Computed values

* cyclo[C(CH3)CH2CHCHCHCH] adsorbed on Mo(110): optB88-vdW//rev-vdW-DF2 (remark: the same calculation in rev-vdW-DF2 missed its lab check) formation energy (against CH4(g) and H2(g)) 4.69 eV
* an isolated pair of neutral Cl and Bi atoms, lowest electronic state found, relative to the separate atoms: scalar-relativistic r2SCAN (remark: not checked against measurements; lacks spin-orbit coupling, which matters here) interaction energy (1.6 Å apart) 13.90 eV, interaction energy (1.8 Å apart) 3.726 eV, interaction energy (2 Å apart) -0.816 eV, interaction energy (2.2 Å apart) -2.623 eV
* amorphous indium gallium zinc oxide with an atomic ratio of In:Ga:Zn = 5:1:3, In atom (bonded to 5 O; 2.90 Å from the defect) at interstitial H (charge -1; as a hydroxyl; nearest metals Zn at 2.4 Å, In at 2.6 Å, In at 2.7 Å, In at 2.7 Å and In at 2.8 Å): r²SCAN (remark: not checked against measurements; a learned potential made the glass; it may ionize in a larger cell; metals trap two of the electrons, and in HSE06 such forms are almost never as stable as charge +1; without the cell's charged background, about 0.2 eV higher per unit of positive charge; with the core hole its sign may differ) initial-state In 1s binding-energy shift (relative to its element's mean in the defect-free film) -0.12 eV, initial-state In 1s binding-energy shift (relative to the same atom without the defect) 0.07 eV
* one K atom on free-standing monolayer 1T-SnS2 with two S vacancies, one in each face and as close as they can be: rev-vdW-DF2 on r2SCAN+rVV10 geometries (remark: not checked against measurements; the highest hop lies on one face, not in the crossing) barrier to pass through the sheet from where it lands 1.32 eV
* gas-phase reaction SiMe3(OMe) + HF → SiMe3F + MeOH: transition-state theory on ωB97M(2)//PBE0-D3(BJ) (remark: not checked against measurements; the barrier from the reactants' complex may be much higher) log10 of the rate per molecule in s⁻¹ under 100 Pa of the co-reactant (200 °C) -5.8, log10 of the rate per molecule in s⁻¹ under 100 Pa of the co-reactant (300 °C) -4.4, log10 of the rate per molecule in s⁻¹ under 100 Pa of the co-reactant (400 °C) -3.4
* amorphous Ga₂O₃ (a-Ga₂O₃), O atom (bonded to 3 Ga at 1.83 to 1.99 Å) (the lower in coupling of 2 such), no defects, quench #4: r2SCAN with semicore states (remark: such values missed their lab check; a learned potential made the glass) quadrupole coupling C_Q of ¹⁷O 4.91 MHz
* gaseous LaCl3(NH3), name: amminetrichlorolanthanum: ωB97M-V without VV10//ωB97X-D3(BJ) dipole moment 3.21 D
* zinc-blende InP in F-43m, cubic, indium–phosphorus divacancy (Vac_In–Vac_P), charge -1, spin 1/2, about C3v symmetry, nucleus: P with 4 In at 2.53 to 2.58 Å, 2.53 Å from the atom with the most spin, mean of 3 alike: r2SCAN on HSE06 geometries (remark: this charge is never the stable one) net spin on the atom (in its Voronoi cell) 0.035 electrons
* the gas-phase dissociation B(vinyl)Cl2⁻ → BCl2⁻ + C2H3: ωB97M-V//ωB97X-D3(BJ) (remark: not checked against measurements) dissociation energy at 0 K 4.29 eV
* gas-phase reaction Zn(OMe)2 + H2S → Zn(OMe)(SH) + MeOH: ωB97M(2)//PBE0-D3(BJ) (remark: not checked against measurements) reaction enthalpy at 298 K -60.9 kJ/mol
* near-interface oxygen vacancy in a-SiO₂/a-InGaZnO₄, z = 6.3 Å into a-InGaZnO₄ (z = 0 at interface 2), bonding neighbors: 2 In, 2 Zn: HSE06 (remark: one site in one model; one charge is only metastable; the glass itself may hold the carrier; not converged with the cell's size; an unsure charge correction; a lower structure may be missing; this method missed its lab check; includes rebonding) mass-weighted displacement ΔQ between the charge states (+2/0) 20.9 amu^½ Å
* gaseous Sn(dmamp), name: (1-dimethylamino-2-methyl-2-propoxo)tin: B2GP-PLYP-D3(BJ)//ωB97X-D3(BJ) (remark: not checked against measurements) vertical ionization energy 5.38 eV, adiabatic ionization energy 5.24 eV, adiabatic electron affinity (the anion is rearranged) 0.34 eV, anion vertical detachment energy (the anion is rearranged) 1.03 eV
* alpha-quartz O₂Si, As–Ge complex (As_Si–Ge_Si), charge 0, spin 1/2, about C1 symmetry, nucleus: As with 4 O at 1.73 to 1.86 Å, part of the defect and with the most spin: HSE06 (remark: this charge is never the stable one; the isotropic part lacks core polarization; in a test radical the isotropic part was over 25% off the all-electron value) isotropic ⁷⁵As hyperfine coupling a 3901 MHz, axial ⁷⁵As hyperfine coupling b (A∥ = a + 2b) 80.2 MHz
* on-top (AbA AbA) configuration of parallel double-layer WS₂, +2% in-plane biaxial strain, sites labeled bottom to top, uppercase for anions and lowercase for cations: HSE06-D3(BJ) on r2SCAN+rVV10 geometries (remark: not checked against measurements; sensitive to the layer spacing, which this method didn't relax) energy relative to AbA BcB stacking 126.75 meV per unit cell
* Ga(NMe2)3 adsorbed on bare Cu(111), associative (non-dissociative) adsorption at 0.67 nm⁻²: vdW-DF2 shortest bond from adsorbate Ga to surface Cu 2.61 Å
* gas-phase reaction Zr(OMe)3(OtBu) → Zr(OMe)2(OtBu) + OMe: a collision-limit estimate on PBE0-D3(BJ) (remark: not checked against measurements) log10 of an upper bound on the high-pressure rate constant in s⁻¹ (200 °C) -29.7, log10 of an upper bound on the high-pressure rate constant in s⁻¹ (300 °C) -21.0, log10 of an upper bound on the high-pressure rate constant in s⁻¹ (400 °C) -14.9
* Al(Me-amd)Cl₂ on IrAl(110), mixed Al/Ir termination, Me-amd: N,N'-dimethylacetamidinate: rev-vdW-DF2 zero-point energy change on adsorption 0.06 eV, net Bader charge on the adsorbate -0.12 e, work function change on adsorption (one adsorbate per 1.02 nm²) -0.67 eV, highest harmonic wavenumber of the adsorbate 3066 cm-1
* c-In₂O₃, Y incorporated on the In sublattice (Y_In), charge +1, spin 1/2, on the In site with 6 O at a mean 2.19 Å, about C2 symmetry, nucleus: In with 6 O at 2.16 to 2.24 Å, 2.24 Å from the atom with the most spin, mean of 2 alike: r2SCAN on HSE06 geometries (remark: the isotropic part lacks core polarization) isotropic ¹¹⁵In hyperfine coupling a -53.6 MHz, axial ¹¹⁵In hyperfine coupling b (A∥ = a + 2b) -1.16 MHz
* hydroxylated monoclinic HfO₂(-111) with 2.3 terminal and 2.3 bridging OH per nm², after adsorption of 1.5 HCl per nm², reaction HCl(g) → HCl(surface, split or whole), 1.31 nm² slab cell: r2SCAN+rVV10 (remark: not checked against measurements) mean reaction energy (from zero up to this coverage) -1.90 eV, mean reaction energy (from 0.8 per nm² up to this coverage) -1.87 eV
* a C dangling bond (backed by three Si) near the interface of SiO2 on the polar faces of 4H-SiC, 0.8 Å into the 4H-SiC from interface 2, the C face, (000-1), of 4H-SiC against SiO2, total charge 0, reaction: C-F + H2O → C-OH + HF: r2SCAN+rVV10 (remark: one path at one site in one model; an end point may not be fully relaxed; not checked against measurements) reverse barrier 3.81 eV
* HCl adsorbed on Si-terminated MnP-type RhSi(011) (axes b < a < c): RPBE//rev-vdW-DF2 (remark: the same calculation in rev-vdW-DF2 missed its lab check) adsorption energy (negative if bound) 0.01 eV
* an isolated pair of neutral W and Pt atoms, lowest electronic state found, spin-unrestricted: scalar-relativistic r2SCAN expectation value of S² (0.45 Å apart) 2.01, expectation value of S² (0.5 Å apart) 2.00, expectation value of S² (0.6 Å apart) 2.01, expectation value of S² (0.7 Å apart) 6.01, expectation value of S² (0.8 Å apart) 6.01, expectation value of S² (0.9 Å apart) 6.01
* wurtzite Ga₀.₇₅Sc₀.₂₅N containing 16.7 at.% gadolinium relative to total cations, fully relaxed, one Ga₂₈Sc₁₂Gd₈N₄₈ SQS, uniform switching through the layered hexagonal (P6_3/mmc) structure: HSE06 on r2SCAN+rVV10 geometries (remark: not checked against measurements) switching barrier 187.9 meV per formula unit
* amorphous Zn2SiO4, reaction Zn-O + H2O → Zn-OH + H-O of one molecule with one Zn-O bond, at one 2.07 Å bond picked as typical, with the attacked Zn bonded to 5 O, and the leaving O to 1 Si and 3 Zn at angles of 96°, 117° and 121° to the bond: rev-vdW-DF2 on r2SCAN+rVV10 geometries (remark: barely checked against measurements; a learned potential made the glass; other bonds change too; probably about 0.2 eV too low, to judge by coupled cluster on molecules; the search is unsure in glasses with a metal; a higher saddle may lie on the way) transition-state energy (relative to the free gas and the empty glass) 1.40 eV, activation barrier (from the molecule's lowest state beside the bond) 0.58 eV
* reaction CrO₂I₂(g) → CrO₂I(g) + I(g): ωB97M-V//ωB97X-D3(BJ) (remark: not checked against measurements; unsure, as CCSD(T) disagrees; the double hybrid and the other functionals disagree) bond dissociation energy at 0 K 1.47 eV
* titanium silicide TiSi in Pnma, orthorhombic, free-standing 0.76 nm diameter [100] nanowire, 20-atom Ti₁₀Si₁₀ repeat unit: PBEsol on rescaled r2SCAN geometries (remark: functionals differ widely on its moments) largest atomic magnetic moment 0.00 μB
* amorphous Ga-Zn mixed oxide with a molar Ga-to-Zn ratio of 5:1, Ga atom (bonded to 4 O at 1.80 to 1.89 Å) (the lower in coupling of 2 such), no defects, quench #2: r2SCAN with semicore states (remark: such values missed their lab check; a learned potential made the glass) quadrupole coupling C_Q of ⁷¹Ga -18.4 MHz
* zincblende AlN with 50% Er cation substitution, zero stress, one Al₂₄Er₂₄N₄₈ special quasirandom structure (SQS): r2SCAN+rVV10 effective coordination number of Al 4.0, mean bond length of Al 1.934 Å, effective coordination number of Er 4.0, mean bond length of Er 2.216 Å, effective coordination number of N 3.4, mean bond length of N 2.020 Å
* amorphous InGaZnO₄ generated with a cooling rate of 3 K/ps, O atom (bonded to 2 In and 2 Zn; 3.53 Å from the defect) at an O vacancy holding one H (charge +1; as H on metal; the missing O was bonded to 3 In; nearest metals In at 1.9 Å, In at 2.2 Å, In at 2.3 Å, Ga at 2.9 Å and Ga at 3.5 Å): HSE06 on r2SCAN geometries (remark: such values missed their lab check; a learned potential made the glass; the sign means little, as η is near 1) quadrupole coupling C_Q of ¹⁷O -1.21 MHz
* clean Ag(111), etch step HF(g) → F (on 1 Ag) + H (on 3 Ag) (HF breaking its H-F bond), 1.15 nm² slab cell: transition-state theory on r2SCAN+rVV10 (remark: not checked against measurements) log10 of the rate of crossing the barrier in s⁻¹ (from the gas at 1 Torr, per free site, 25 °C) -10.0, log10 of the rate of crossing the barrier in s⁻¹ (from the gas at 1 Torr, per free site, 250 °C) -4.1, log10 of the rate of crossing the barrier in s⁻¹ (from the gas at 1 Torr, per free site, 600 °C) -0.9, log10 of the rate constant of crossing the barrier in s⁻¹ (from the adsorbed state, 25 °C) -5.2, log10 of the rate constant of crossing the barrier in s⁻¹ (from the adsorbed state, 250 °C) 1.9
* gas-phase reaction IrI3 + NH3 → IrI2(NH2) + HI: ωB97M-V//PBE0-D3(BJ) (remark: not checked against measurements; unsure, as CCSD(T) disagrees; a ground state's spin is unsure; the products need a change of spin; the barrier from the reactants' complex may be much higher) activation enthalpy at 298 K (one step, from separated reactants) 46.9 kJ/mol, Gibbs energy of activation at 298 K and 1 bar (one step, from separated reactants) 91 kJ/mol, Gibbs energy of activation at 500 K and 1 bar (one step, from separated reactants) 120 kJ/mol, Gibbs energy of activation at 700 K and 1 bar (one step, from separated reactants) 149 kJ/mol
* Si substituting for Mo at the asymmetric 60° grain boundary (-9 3 4)/(-5 -1 20) in C11b MoSi2, areal antisite concentration of 6.63 nm⁻², lowest-energy geometry obtained: PBEsol (remark: not checked against measurements; a lower structure may exist) segregation energy from a substitutional site in bulk MoSi2 (negative if bound) (mean per antisite atom) -2.67 eV